Computed values

## IrRh3La2P4 (P-4m2, no. 115)
r²SCAN results
field gradient Vzz (Ir): -18.0 ×10²¹ V/m²
field gradient's asymmetry (Ir): 0.00

## PtPdBaSb2 (I4/mmm, no. 139)
r2SCAN+rVV10 results
field gradient Vzz (Pt): -3.72 ×10²¹ V/m²
field gradient's asymmetry (Pt): 0.00

## LaNiAuAl2 (P4/nmm)
r²SCAN results
field gradient Vzz (Au): 5.21 ×10²¹ V/m²
field gradient's asymmetry (Au): 0.00
quadrupole coupling size (Au): 69.0 MHz
highest NQR line (Au): 34.5 MHz

## HgGe2S2 (R-3m, no. 166)
r2SCAN+rVV10 results
field gradient Vzz (Hg): 3.22 ×10²¹ V/m²
field gradient's asymmetry (Hg): 0.00
quadrupole coupling size (Hg): 30.2 MHz
highest NQR line (Hg): 15.1 MHz

## MnPd4Au4 (I4/mmm)
r²SCAN results
field gradient Vzz (Au): -7.29 ×10²¹ V/m²
field gradient's asymmetry (Au): 0.34
quadrupole coupling size (Au): 96.4 MHz
highest NQR line (Au): 49.2 MHz

## Ca8Pd2Au (Cm)
r²SCAN results
field gradient Vzz (Au): -7.20 ×10²¹ V/m²
field gradient's asymmetry (Au): 0.56

## PtCs5Sb2 (R-3m, no. 166)
r2SCAN+rVV10 results
field gradient Vzz (Pt): -35.7 ×10²¹ V/m²
field gradient's asymmetry (Pt): 0.00

## Pt5TaTi4 (P4/mmm, no. 123)
r²SCAN results
field gradient Vzz (Ta): 5.55 ×10²¹ V/m²
quadrupole coupling size (Ta): 426 MHz
highest NQR line (Ta): 91.2 MHz